Crystal, Space group, Theory, Result
In2CoNi9, "P4/mmm, No. 123", MACE-MPA-0 (machine-learned potential), Hill-averaged shear modulus G_H 76.99 GPa; Young's modulus (Voigt–Reuss–Hill average) 200.3 GPa; elastic stiffness coefficient c11 242.2 GPa; elastic stiffness coefficient c12 129.4 GPa; elastic stiffness coefficient c13 137.3 GPa; elastic stiffness coefficient c33 218.1 GPa
CoPt7, "Fm-3m, No. 225", MEAM (force field), Hill-averaged shear modulus G_H 69.89 GPa; Young's modulus (Voigt–Reuss–Hill average) 192.9 GPa; elastic stiffness coefficient c11 333.6 GPa; elastic stiffness coefficient c12 236.5 GPa; elastic stiffness coefficient c44 89.23 GPa; ν_VRH 0.380